DFT results

1. amorphous form of InGaZnO4, O atom (bonded to 1 In, 2 Ga and 1 Zn at 1.87 to 2.19 Å), non-defective cell, melt-quench realization 6: DFT-r2SCAN (remark: such values missed their lab check; a learned potential made the glass; the sign means little, as η is near 1) quadrupole coupling C_Q of ¹⁷O 2.13 MHz, field-gradient asymmetry η 0.91